Simulation summary

According to r2SCAN+rVV10, melt-quenched amorphous 74ZnO–26HfO₂ (mol%) (remark: a learned potential made the glass) has a density ρ of 6.875 g/cm³, a Young's modulus (Y) of 103.121 GPa, a cation coordination number (mean) of 4.672, an average nearest-neighbor bond length of 2.022 angstrom and a formation energy relative to the pure elements of -2.275 eV atom⁻¹. At the r2SCAN+rVV10 level, amorphous Si53Y30Al17 oxide (remark: a learned potential made the glass; this method failed its lab check; its conductivities tend to be low) shows a 600 K thermal conductivity by the Allen-Feldman (AF) method of 0.940 W/(m K).